With PBEsol, we obtain for neutral antisite vanadium on the Ti sublattice in O4TiV (P1) (supercell of 36 atoms) a mean outward shift of the defect site's first shell of neighbours of -0.030 Å and a largest shift of a host atom of 0.094 Å.
Calculations on the (100) surface of FeTeSe (Pmn21) (9.3 Å film) with SevenNet-0+D3(BJ) (machine-learned potential) yield a surface energy of 1.21 J/m².
With r2SCAN, we obtain for Co6Fe4NiPt (Fmm2) (remark: doubtful: it includes the strain energy of another functional's geometry) an energy of mixing from Co3Fe2Ni and Co3Fe2Pt in the Pmm2 structure of -1.104 meV/atom.
With LDA, we obtain for Ag5O6I (R-3c) a calculated gap between filled and empty levels of 0.038 eV.
Calculations on Ta substituting for Nb in NbMoCo4 (F-43m) (1 in 4) with PBEsol yield a lattice constant a of 6.581 Å, a mean distance from the doped site to its 16 nearest neighbours of 2.757 Å and a change in volume per atom of -0.015 %.
With LDA, we obtain for a sheet of GeBiSbTe4 (R3m) (1 layer) (remark: doubtful) an ionization potential of 4.85 eV.
With LDA, we obtain for the (100) surface of FeB-type TiSi (Pnma) (13.1 Å film) a calculated band gap of 0.00 eV. Experimentally, bulk TiSi (Pnma) has a band gap of 0 eV (metallic, no gap).
Calculations on C3NbTa2 (Immm) with LDA (remark: doubtful: it includes the strain energy of another functional's geometry) yield an energy of formation of -0.72 eV per atom.